DFT results

Ru₃OsGa₄Al₄ (space group P4mm)
functional: Meep, on r2SCAN
365 nm transmittance as a wire-grid polarizer: 58 %